First-principles data

We ran r²SCAN+rVV10 with HSE06 band edges on the orthorhombic Sr₂Ge(001)/orthorhombic Sr₂Sn(001) interface and found that its ΔEv (Sr₂Ge relative to Sr₂Sn) is -0.327 eV and its ΔEc (Sr₂Ge relative to Sr₂Sn) is -0.0717 eV.

We ran r²SCAN on trigonal CuBeAlSi₂S₇ (space group P3₁) and found that its clamped-ion permittivity ε∞ computed with the r2SCAN functional is 4.75.

We ran r²SCAN+rVV10 with HSE06 band edges on Pm-3m BaZrO3(100) on P42/mmc PtS(001), fit 2 and found that its ΔEv (BaZrO₃ relative to PtS) is -0.416 eV and its ΔEc (BaZrO₃ relative to PtS) is 2.70 eV.

We ran r²SCAN+rVV10 on tetragonal SrMoO₄(001)/orthorhombic Sb₂S₃(100) and found that its interfacial work of separation is 0.268 J m⁻², its shortest nearest-neighbour distance across the interface is 2.73 angstrom and its interface dipole is -0.0594 eV.

When rhombohedral PtCoO₂(0001)/hexagonal ZrTe(112̄0), coincidence cell 3 is calculated with r²SCAN+rVV10, the interfacial work of separation is 4.38 J m⁻², the shortest nearest-neighbour distance across the interface is 2.48 angstrom and the contact potential difference Φ(PtCoO₂) − Φ(ZrTe) is 1.31 eV.

We ran r²SCAN+rVV10 on P63/mmc Re(0001) on P21/c MoO2(10-1), fit 2 and found that its interfacial work of separation is 3.20 J m⁻², its shortest nearest-neighbour distance across the interface is 2.08 angstrom and its contact potential difference Φ(Re) − Φ(MoO₂) is 0.185 eV.

We ran r²SCAN+rVV10 on monoclinic MoTe₂(001)/cubic ZnTe(100), coincidence cell 2 (remark: this method failed a lab check: work of separation) and found that its interfacial work of separation is 0.283 J m⁻².

We ran r²SCAN+rVV10 on rhombohedral Y₆WO₁₂(112̄0)/hexagonal WS₂(0001) and found that its interfacial work of separation is 0.433 J m⁻², its shortest nearest-neighbour distance across the interface is 2.86 angstrom and its interface dipole is -0.381 eV.

We ran r²SCAN on tetragonal Ca₂Mg₂Hf₃ZrO₁₂ (102) (space group P4₁) and found that its surface energy is 1.59 J m⁻².

We ran r²SCAN+rVV10 on cubic ZnTe(110)/tetragonal La₂O₂Te(103) and found that its interfacial work of separation is 0.475 J m⁻², its shortest nearest-neighbour distance across the interface is 2.00 angstrom and its interface dipole is 1.09 eV.

We ran r²SCAN+rVV10 with HSE06 band edges on the cubic GaSb(110)/tetragonal AgGaS₂(101) interface and found that its ΔEv (GaSb relative to AgGaS₂) is 1.40 eV and its ΔEc (GaSb relative to AgGaS₂) is -0.256 eV.

When Fm-3m Cu(110) on Pmc21 AlGaN2(100) [wurtzite (11-20)], fit 3 is calculated with r²SCAN+rVV10 with HSE06 band edges (remark: this method failed a lab check: a barrier's change between two metals on one substrate), the Ec − EF at the interface is 2.06 eV and the EF − Ev at the interface is 2.33 eV.

When 1L-WSSe/1L-antimonene is calculated with r²SCAN+rVV10 with HSE06 band edges (remark: this method failed a lab check: barrier for holes), the ΔEv (antimonene relative to WSSe) is 0.362 eV.

We ran HSE on PdHf3O8 (space group Pnc2) and found that its calculated band gap Eg is 2.23 eV.

We ran r²SCAN+rVV10 on cubic LiCl(100)/tetragonal NiSi₃P₄(102) and found that its interfacial work of separation is 0.200 J m⁻², its shortest nearest-neighbour distance across the interface is 2.90 angstrom and its interface dipole is -0.0956 eV.

We ran r²SCAN+rVV10 on cubic Cu(111)/orthorhombic NbB(001) and found that its interfacial work of separation is 3.55 J m⁻², its shortest nearest-neighbour distance across the interface is 2.10 angstrom and its contact potential difference Φ(Cu) − Φ(NbB) is 1.48 eV.